Calculated properties

1. Hg0.114Cd0.886Te (space group F-43m), random alloy: HSE calculated band gap 1.4 eV
2. monoclinic CsTlSnSe2 (space group C2/m, monoclinic): r2SCAN+rVV10 calculated band gap 0.8 eV
3. monoclinic Cu3GaAl2Se6 (space group C2, monoclinic): r²SCAN calculated band gap 1.1 eV
4. Lu2Ru1.25Sn0.75O7 (space group Fd-3m), random alloy: HSE calculated band gap 2.0 eV
5. Ti0.75V2.25O5 (space group P-1, triclinic), random alloy: HSE (remark: The cell didn't keep the structure that is given, since the atoms of one kind of site moved 0.08 Å together, so its values are those of a distorted form) calculated band gap 1.7 eV
6. GaSe0.364Te0.636 (space group P6_3/mmc, hexagonal), random alloy: HSE calculated band gap 1.3 eV
7. Pt0.619Hf0.381Se2 (space group P-3m1), random alloy: HSE calculated band gap 1.2 eV
8. Zn0.5Be0.5SiN2 (space group Pna2_1, orthorhombic), random alloy: HSE calculated band gap 6.0 eV